First-principles data

HSE06 predicts that the Ti_Al defect in luzonite Ga3AlAs4 (No. 215) (atomically ordered alloy) has a nearest-neighbour Ti–As distance, charge state +1 of 2.47 Å, an off-centre displacement of the Ti atom at charge +1 of 0.02 Å, a nearest-neighbour Ti–As distance, charge state -1 of 2.54 Å and an off-centre displacement of the Ti atom at charge -1 of 0.01 Å.